Computed values

Within r2SCAN-D4//ωB97X-D3(BJ), the conversion of Ir(acac)(CO) to IrH(acac)(CH$_3$)(CO) by vapor-phase oxidative addition of CH$_4$ (acac: acetylacetonate) (remark: the same calculation in ωB97M-V missed its lab check on transition metals' reaction enthalpies) is found to have a ΔH$_r$(T = 298 K) of -124.9 kJ mol⁻¹.
Within HSE06, Si/Ce co-doped tetragonal ZrO$_2$ (P42/nmc) with 6.25% Si and 6.25% Ce on the cation sites (unstressed, disorder represented by a single Zr$_{28}$Si$_2$Ce$_2$O$_{64}$ quasirandom cell) (remark: not checked against measurements; the tetragonal cell is distorted, and is tetragonal only on average) is found to have a computed band gap E$_g$ (counting any defect levels) of 4.1 eV.
The added Ni atom (originally bonded to 4 Cl) carrying 1 CO on NiCl$_2$(10$\bar{1}$4) with a single extra NiCl$_2$ formula unit (lateral cell area of 1.44 nm²) was studied in r2SCAN+rVV10 (remark: another spin state is close in energy), where its atomic charge of Ni from Bader analysis equals 1.07 e, its Σq_Bader over the ligands equals 0.01 e, its Δz of the Ni atom (positive outward) equals 0.65 Å, its shortest bond distance from the Ni atom to the surface equals 2.17 Å and its number of unbroken bonds between the Ni atom and the surface equals 3.
The H–Pt complex (H$_\text{i}$–Pt$_\text{Si}$) in c-Si (charge -1, C1 but nearly Cs symmetry, atom: the defect's H, with 1 Pt as neighbours) was studied in r2SCAN (remark: the ground state's spin is unsure), where its highest single-atom vibrational wavenumber with all other atoms frozen equals 2006 cm-1, its single-atom vibrational frequency along the axis of intermediate stiffness with all other atoms frozen equals 610 cm-1 and its single-atom vibrational frequency in the softest direction with all other atoms frozen equals 555 cm-1.
Within r2SCAN on HSE06 geometries, Cu on Zn's site next to a vacancy of Zn in wurtzite ZnO in P63mc (charge +1, spin 2, about C1 symmetry, nucleus: Zn with 4 O at 1.94 to 2.01 Å, 4.55 Å from the atom with the most spin) (remark: the ground state is unsure; sensitive to the k-mesh) is found to have a ⁶⁷Zn electric quadrupole coupling e²qQ/h of 13.9 MHz and a local spin population from Voronoi analysis of 0.013 electrons.
A freestanding 0.22-nm-thick (100)-oriented thin film of CoSi in #198 (4 atomic layers, both surfaces Co/Si-terminated and cleaved 0.87 Å above the next Co/Si layer) was studied in r2SCAN (remark: the relaxation wasn't fully converged; magnetic here, unlike the bulk, perhaps spuriously; functionals differ widely on its moments), where its density of states at the Fermi level equals 0.763 states/(eV atom).
Within rev-vdW-DF2, an ordered monolayer of the thiol C11H24OS (R-SH → RS* + ½ H2, R = 11-hydroxyundecyl) on (100) face of bare copper (5.26 molecules/nm², 2 per cell) (remark: this kind of calculation missed its lab check; without the metal adatoms that real thiolates bind; such changes were mostly too negative) is found to have a work-function modification Δϕ due to the coating of -1.26 eV.
Within r2SCAN+rVV10 on rescaled r2SCAN geometries, the V_Ta–H complex in CTa$_2$ in #164 (remark: not checked against measurements) is found to have a common logarithm of the vacancy content per matrix atom that puts half of the H in H–vacancy complexes at 100 °C of -12.8, a common logarithm of the vacancy content per matrix atom that puts half of the H in H–vacancy complexes at 400 °C of -7.1 and a common logarithm of the vacancy content per matrix atom that puts half of the H in H–vacancy complexes at 800 °C of -4.4.